CsBi6Hf15N12 [P-31m, no. 162]; DFT (PBEsol); net magnetization: 0.00 μB/atom
Ba3Pd7B2 [R-3m, no. 166]; DFT (r2SCAN); net magnetization: 0.00 μB/atom
Cs2BaZn4Ga4Sb8O32 [P2, no. 3]; DFT (r2SCAN); net magnetization: 0.00 μB/atom
CaBe11Se12 [P-31m]; r2SCANh; net magnetization: 0.00 μB/atom
Ta5W17SiSb [I4mm]; DFT (r2SCAN); net magnetization: 0.00 μB/atom
Cu16Zn8RuSi7Te16S16 [P2]; r2SCANh; net magnetization: 0.00 μB/atom
In3AlO6 [Pnma, no. 62]; DFT (r2SCAN); net magnetization: 0.00 μB/atom
PtAlO2 [R-3m]; DFT-LDA; net magnetization: 0.00 μB/atom